We ran PET-MAD-S 1.6 (machine-learned potential) on In2Ga5As7 (P1, #1) and found that its lowest optical-branch frequency at the BZ center (negative for an imaginary mode) is 50.78 cm-1.
When CoVAsO6 (Cc, #9) is calculated with SevenNet-l3i5 (machine-learned potential), the lowest optical-branch frequency at the BZ center (negative for an imaginary mode) is 61.33 cm-1.
When WO3 (Pm-3m, #221) ((001)-plane biaxial strain: +1.6%) is calculated with r²SCAN, the lowest optical-branch frequency at the BZ center (negative for an imaginary mode) is -349.3 cm-1.
When ordered Ta0.5Nb0.5P (Imm2, #44) (uniaxial strain ∥ [100]: -1%) is calculated with MACE-MPA-0 (machine-learned potential), the lowest optical-branch frequency at the BZ center (negative for an imaginary mode) is 122.9 cm-1.
We ran GGA-PBE on InAl2P3 (P3m1, #156) (uniaxial strain ∥ [1-100]: -1%) and found that its lowest optical-branch frequency at the BZ center (negative for an imaginary mode) is 64.87 cm-1, its average high-frequency dielectric constant is 8.917 and its n∞ (orientational average) is 2.986.
When Li2AuSn (F-43m) (on the lattice of Li2AuGe) is calculated with GGA-PBEsol, the lowest optical-branch frequency at the BZ center (negative for an imaginary mode) is 160.9 cm-1.
We ran PBE+D3(BJ) on ordered GaTe0.25Se0.75 (P3m1, #156) (uniaxial strain ∥ [0001]: +1%) and found that its lowest optical-branch frequency at the BZ center (negative for an imaginary mode) is 21.31 cm-1.
When a sheet of ZrS2 (+1% in-plane biaxial strain) is calculated with DFT-LDA, the lowest optical-branch frequency at the BZ center (negative for an imaginary mode) is 160.9 cm-1.
We ran CHGNet 0.3.0 (machine-learned potential) on HfZrO2 (P321) and found that its lowest optical-branch frequency at the BZ center (negative for an imaginary mode) is -61.32 cm-1.
We ran GFN1-xTB (tight binding) on 2H-NbS2 (P63/mmc) (at 4 GPa) and found that its lowest optical-branch frequency at the BZ center (negative for an imaginary mode) is -49.54 cm-1.
When ordered BaZr0.5Ti0.5O3 (Fm-3m, #225) is calculated with GGA-PBE (remark: doubtful), the lowest optical-branch frequency at the BZ center (negative for an imaginary mode) is 83.97 cm-1.
When CuNi3Al4 (P4/mmm, #123) is calculated with SevenNet-0 (machine-learned potential), the lowest optical-branch frequency at the BZ center (negative for an imaginary mode) is 56.32 cm-1.
When Al2AsSb (R3m) (+1% biaxial strain in the (11-20) plane) is calculated with GGA-PBE, the lowest optical-branch frequency at the BZ center (negative for an imaginary mode) is 61.23 cm-1.
When HfNb5 (P2/m) is calculated with PET-OMat-S (machine-learned potential), the lowest optical-branch frequency at the BZ center (negative for an imaginary mode) is 55.85 cm-1.
We ran MACE-MPA-0 (machine-learned potential) on Li3SbO4 (Pmn21) and found that its lowest optical-branch frequency at the BZ center (negative for an imaginary mode) is 96.13 cm-1.
We ran GGA-PBEsol on Na3Y3Se5S (Cm) (at 4 GPa) and found that its lowest optical-branch frequency at the BZ center (negative for an imaginary mode) is 81.09 cm-1, its average high-frequency dielectric constant is 6.431 and its n∞ (orientational average) is 2.536.